With a mean-field microkinetic model on r2SCAN+rVV10//rev-vdW-DF2 (worse than guessing on published processes), we obtain for Ir(acac)3-based thermal ALD of iridium on iridium (111) with HCOOH as the reactant gas (doses: 10 Pa for 2 s then 100 Pa for 10 s, with 5 s purges, acac: acetylacetonate) (remark: this model missed its lab check; the model has no sink for the precursor's carbon, so any that stays limits growth; self-limited growth, with solid C favoured) a net Ir gain per ALD cycle at a substrate temperature of 300 °C of 0.38 atoms/nm² and a net Ir gain per ALD cycle at a substrate temperature of 400 °C of 0.73 atoms/nm².